First-principles data

The (110) face of MoPt3 in Pmmm, #47 (4.5 Å film) was studied in MS-B86bl (remark: doubtful: it includes the strain energy of another functional's geometry), where its surface energy equals 1.88 J/m2. Within r2SCAN, the (010) face of Ag2GaS3 in Cc, #9 (12.0 Å film) is found to have a surface energy of 0.48 J/m2. The (110) surface of ZrTiFe2 in P4/mmm (6.4 Å film) was studied in r2SCAN (remark: doubtful), where its net magnetic moment equals 0.44 μB/atom. Within r2SCAN, Ir substituting for Mg in MgLa2GeO6 in R-3 (1 in 4) is found to have a lattice constant a of 5.578 Å, a lattice constant c of 13.29 Å, a mean distance from the doped site to its 6 nearest neighbours of 2.153 Å and a change in volume per atom of 1.749 %. Within r2SCAN, NbTi2Si2C5 in P3m1, #156 is found to have a density of states within about 0.4 eV of the Fermi level of 0.308 states/eV per atom. Within PET-MAD-S 1.6 (machine-learned potential), Hf2Ti4BiSb in P-1, #2 is found to have a volume of 20.0 Å³/atom. Niobium on the vanadium site in VW2Si6 in I4/mmm, #139 (1 in 4) was studied in PBEsol, where its substitution energy equals 0.04 eV. Within HSE06, Zn3CdGe4N8 in P1, #1 is found to have a volume of 11.8 Å³/atom. A neutral Ba interstitial in Ba2Sr7 in P-3m1 (36-atom cell) was studied in r2SCAN, where its largest shift of a host atom equals 1.571 Å. Within r2SCAN, the (010) face of Sr2AgGa in Amm2, #38 (6.8 Å film) is found to have a surface energy of 0.65 J/m2. ordered In0.8Ga0.2P in I-4m2, #119 was studied in HSE06, where its lattice constant a equals 4.107 Å, its lattice constant c equals 29.15 Å, its density equals 4.620 g/cm³, its mean distance to the nearest neighbour equals 2.506 Å and its shortest distance between two atoms equals 2.420 Å. The (001) face of pseudobrookite Sc2TiO5 (15.0 Å film) was studied in PBEsol, where its ionization energy equals 7.35 eV. Nickel on the silicon site in L21 Co2FeSi (1 in 8) was studied in vdW-DF2, where its density of states within about 0.4 eV of the Fermi level equals 1.000 states/eV per atom, its spin polarisation near the Fermi level equals -56.99 %, its net spin moment of the cell equals 42.39 μB and its largest spin moment on one atom equals 2.749 μB. The (100) surface of Ca3N2 in C2/m (12.1 Å film) was studied in HSE06, where its electron affinity equals 1.75 eV. Within SG4, MgSn2Sb2 in Cmc21, #36 (remark: doubtful) is found to have a density of states within about 0.2 eV of the Fermi level of 0.208 states/eV per atom. The (110) face of HfZr2Ag in P4/mmm, #123 (11.1 Å film) was studied in r2SCAN, where its calculated band gap equals 0.00 eV. A neutral Ge vacancy (next to 5 Ge, 2 Mo and 3 Ti) in TiMo2Ge6 in C222 (36-atom cell) was studied in HSE06, where its density of states within about 0.4 eV of the Fermi level equals 0.295 states/eV per atom. Within HISS, the (100) face of orthorhombic LaS2 (8.0 Å film) is found to have an ionization energy of 6.83 eV. Within r2SCAN, the (100) face of Sr2Mn3As2O2 in I4/mmm, #139 (5.8 Å film) (remark: doubtful) is found to have a surface energy of 1.16 J/m2. Cd substituting for Co in Ba2CoPtO6 in Fm-3m (1 in 4) was studied in r2SCAN (remark: not the ground state), where its lattice constant a equals 8.101 Å, its mean distance from the doped site to its 6 nearest neighbours equals 2.143 Å and its change in volume per atom equals 3.477 %. Within LDA+U, a neutral O interstitial in BaMgAu2Zn2 in C2/m (24-atom cell) is found to have a density of states within about 0.4 eV of the Fermi level of 0.392 states/eV per atom. Within HSE06, zinc on the aluminum site in Zr2V3Al in R-3m, #166 (1 in 4) (remark: doubtful: the cell isn't fully relaxed) is found to have a substitution energy of 0.64 eV. CaPd2GeSi in P4/nmm, #129 was studied in r2SCAN, where its density of states within about 0.4 eV of the Fermi level equals 0.475 states/eV per atom. CrCoNi2S4 in P-42m, #111 was studied in PET-OMat-S (machine-learned potential), where its volume equals 17.4 Å³/atom.